Computed values

crystal & symmetry & theory & power reflection coefficient at 589 nm [%] & n at 589 nm & Im(ñ) at 589 nm & n at 193 nm & Im(ñ) at 193 nm \\
\hline
CuLi$_8$ & #139 & DFT-r2SCAN & 91.79 & 0.243 & 3.213 & 0.445 & 0.817 \\